First-principles data

baddeleyite (ZrO₂), substitutional Nb on the Zr site adjacent to an O monovacancy, charge 0, spin 1/2, on the O site with 4 Zr at a mean 2.21 Å, about C1 symmetry, nucleus: Nb with 6 O at 2.04 to 2.26 Å, part of the defect and with the most spin
functional: HSE06
remark: transition-metal guests' couplings missed their lab check; much of the isotropic part may be the PAW potential's error; the PAW potential put a test molecule's isotropic part far off; the orbital term is left out, and may be large
principal ⁹³Nb hyperfine value (smallest in size): -59.9 MHz
principal ⁹³Nb hyperfine value (middle in size): -99.6 MHz
principal ⁹³Nb hyperfine value (largest in size): -351 MHz
core-polarization part of the isotropic ⁹³Nb hyperfine coupling: -45.3 MHz